Simulation summary

| compound | symmetry | case | functional | crystallographic density Dx [g/cm^3] | average nearest-neighbor distance ⟨dNN⟩ [Å] | shortest bond length from Hf to its first coordination sphere [Å] | longest Hf–neighbour distance in the first coordination sphere [Å] | average transverse strain [%] | lab value |
|---|---|---|---|---|---|---|---|---|---|
| cubic Hf₃N₄ | I-43d, cubic | +1.5% uniaxial strain parallel to [110] | r2SCAN | 12.93 | 2.182 | 2.178 | 2.543 | -0.397 | unstrained Hf3N4 (cubic (c-Hf3N4), I-43d): density = 13.06 g/cm³ |